[LAK + defect scattering theory] titanium disilicide (TiSi2) in No. 63, point defect Pt_Si, Si 4c site with nearest-neighbor Si at 2.51 Å (remark: not checked against measurements): orientationally averaged specific residual resistivity (dilute limit) = 60.7 μΩ cm per at.%